DFT results

Ga2AlNAs2 (space group I-4m2), Ge substituting for Ga, 1 in 10 by DFT-LDA → computed HOMO-LUMO energy gap ΔE_HL 0.000 eV
NaPt3B (space group P6/mmm), neutral H interstitial, 30-atom cell, from the pure elements by AM05 (remark: doubtful: it includes the strain energy of another functional's geometry) → E_f -0.04 eV
trigonal Cd2SSe (space group P3m1), neutral Cd monovacancy (next to 3 S and 1 Se), 36-site supercell, all Δμ = 0 relative to the elemental phases by DFT (PBEsol) → E_f 3.60 eV
Sn4SSe2Te (space group Pm), sheet, 2 layers by RPBE (remark: doubtful) → ionization potential 4.28 eV
HfTeSe (space group P3m1) by LAK → D(E) averaged from about 0.4 eV below to about 0.4 eV above E_F 0.143 states/eV per atom
orthorhombic Hf4ZrN5 (space group Immm), (010) surface plane, slab thickness = 6.8 Å by DFT (PBEsol) → surface energy 1.69 J m-2
hexagonal NbWTe4 (space group P-6m2), neutral Nb antisite on the Te site (next to 3 Nb), 24-site supercell, all Δμ = 0 relative to the elemental phases by DFT-LDA (remark: doubtful: it includes the strain energy of another functional's geometry) → E_f 3.06 eV
cassiterite (SnO2), (100) surface plane, slab thickness = 11.9 Å by DFT (PBEsol) → ionization potential 8.05 eV [measured: SnO2 (P42/mnm): ionisation energy = 8.6 eV]
monoclinic Al4InP3Sb2 (space group Cm) by PET-MAD-S 1.6 (machine-learned potential) → v_L (polycrystal) 5.397 km s⁻¹, transverse sound velocity v_t of the polycrystalline aggregate 3.034 km s⁻¹, Θ_D (elastic) 344.4 K
Cs2MnTe2 (space group C2/c), Fe substituting for Mn, 1 in 6 by DFT (PBE) → total spin magnetic moment of the cell 1 μB, maximum site-projected spin moment 4.108 μB
tetragonal NaLiAsPN4 (space group I-4), S dopant on a N site, 1 out of 16 by r2SCAN meta-GGA (remark: doubtful) → total spin magnetic moment of the cell 1 μB
orthorhombic OsB2 (space group Pmmn), (100) surface plane, slab thickness = 8.6 Å by MS2 (remark: doubtful: it includes the strain energy of another functional's geometry) → surface energy 2.81 J m-2